First-principles data

Compound, Case, Functional, Remark, Result
regular Si-O bond near the interface of SiO2 on the polar faces of Al0.25Ga0.75N, "1.6 Å into the amorphous SiO2 from interface 1, the metal face, (0001), of Al0.25Ga0.75N against SiO2, total charge 0, reaction: Si-O + H2 → Si-H + H-O", RPBE, one path at one site in one model; may include a change elsewhere in the stack; not checked against measurements, energy of the initial state relative to the neutral site alone and H2 in the gas 0.48 eV; energy of the transition state relative to the neutral site alone and H2 in the gas 1.72 eV; energy of the final state relative to the neutral site alone and H2 in the gas 0.14 eV
gaseous Sn(NHMe)(NEtMe), name: (ethylmethylamido)(methylamido)tin, binary-encounter-Bethe (BEB) theory on Hartree-Fock orbitals with an ωB97M-V threshold, not checked against measurements, total electron-impact ionization cross section at 8 eV 0.181 Å²; total electron-impact ionization cross section at 10 eV 1.31 Å²; total electron-impact ionization cross section at 12 eV 2.55 Å²; total electron-impact ionization cross section at 15 eV 4.59 Å²; total electron-impact ionization cross section at 20 eV 8.93 Å²; total electron-impact ionization cross section at 30 eV 15.1 Å²